DFT results

a-In$_{2}$O$_{3}$, O atom (bonded to 4 In; 2.66 Å from the defect) at an O vacancy (charge +2; the missing O was bonded to 4 In; nearest metals In at 2.5 Å, In at 2.6 Å, In at 2.6 Å, In at 2.8 Å and In at 3.3 Å) by r2SCAN (remark: not checked against measurements; a learned potential made the glass; without the cell's charged background, about 0.2 eV higher per unit of positive charge; with the core hole its sign may differ) → O 1s binding energy shift in the initial-state approximation, relative to the O mean in the pristine film 0.26 eV, ΔE$_{B}$(O 1s, initial state) with respect to the same site in the defect-free cell 0.22 eV